First-principles data

AlSbO4 (Pnc2)
functional: r2SCAN meta-GGA
distance to the next valence band: 0.10 eV

K2NaErBr6 (P21/c)
functional: r2SCAN+rVV10
distance to the next valence band: 0.00 eV

Bi2W3O10(TeO3)2 (C2/c)
functional: r2SCAN meta-GGA
distance to the next valence band: 0.00 eV

ordered CaTe0.25Se0.75 (P2/c)
functional: r2SCAN+rVV10
distance to the next valence band: 0.00 eV

RbYMgTe3 (Cmcm)
functional: r2SCAN+rVV10
distance to the next valence band: 0.01 eV

Rb2LiScCl6 (Fm-3m)
functional: r2SCAN+rVV10
distance to the next valence band: 0.00 eV

kononovite (NaMg(SO4)F)
functional: r2SCAN meta-GGA
distance to the next valence band: 0.00 eV

NdTeO3Br (P4/nmm)
functional: r2SCAN+rVV10
distance to the next valence band: 0.00 eV

Na2PtRh2O6 (C2/m)
functional: r2SCAN meta-GGA
distance to the next valence band: 0.14 eV

CuInHfTe3 (P21/m)
functional: r2SCAN+rVV10
distance to the next valence band: 0.08 eV

Sn3As2S6 (P-3)
functional: r2SCAN+rVV10
distance to the next valence band: 1.19 eV

Cs4BeBi2 (R-3m)
functional: r2SCAN+rVV10
distance to the next valence band: 0.12 eV

Ca4Bi2Te (I-42d)
functional: r2SCAN+rVV10
distance to the next valence band: 0.00 eV

Na2Mo3Te3O16 (C2)
functional: r2SCAN meta-GGA
distance to the next valence band: 0.50 eV

K3AgGe4 (Pmmn)
functional: r2SCAN meta-GGA
distance to the next valence band: 0.00 eV

Na2SrBr4 (Imma)
functional: r2SCAN+rVV10
distance to the next valence band: 0.00 eV

BaLa2O4 (Cmcm)
functional: r2SCAN meta-GGA
distance to the next valence band: 0.08 eV

PdPBr3 (C2/m)
functional: r2SCAN+rVV10
distance to the next valence band: 0.64 eV

Na2CrO4 (Cmcm)
functional: r2SCAN meta-GGA
distance to the next valence band: 0.07 eV

SrZnOTe (P63mc)
functional: r2SCAN meta-GGA
distance to the next valence band: 0.00 eV

KSbPo2 (C2/c)
functional: r2SCAN+rVV10
distance to the next valence band: 0.04 eV

LiSbSiO5 (C2/c)
functional: r2SCAN meta-GGA
distance to the next valence band: 0.27 eV

CsYBeF6 (P21/m)
functional: r2SCAN meta-GGA
distance to the next valence band: 0.00 eV

HfAs2O7 (P21/c)
functional: r2SCAN meta-GGA
distance to the next valence band: 0.00 eV